Ba2TeSe2 (I4/mmm) was studied in PBEsol, where its elastic tensor component C33 equals 88.56 GPa and its elastic tensor component C44 equals -7.05 GPa.
Within r²SCAN, RuMo8 (I4/mmm) is found to have an elastic tensor component C33 of 464.4 GPa, an elastic tensor component C44 of 101.2 GPa, a Poisson's ratio ν_H in the Hill approximation of 0.315, a polycrystalline longitudinal elastic wave velocity v_l of 6.430 km s⁻¹, a transverse elastic wave velocity in the polycrystal of 3.344 km s⁻¹ and a Debye characteristic temperature from elastic data of 447.3 K.
BaPtN (P42/mmc) was studied in PBEsol, where its elastic tensor component C33 equals 126.8 GPa, its elastic tensor component C44 equals 33.71 GPa, its Poisson's ratio ν_H in the Hill approximation equals 0.310, its polycrystalline longitudinal elastic wave velocity v_l equals 4.192 km s⁻¹, its transverse elastic wave velocity in the polycrystal equals 2.200 km s⁻¹ and its Debye characteristic temperature from elastic data equals 268.4 K.
Within LDA, PtPbN (P42/mmc) is found to have an elastic tensor component C33 of 85.91 GPa, an elastic tensor component C44 of 7.86 GPa and a Poisson's ratio ν_H in the Hill approximation of 0.412.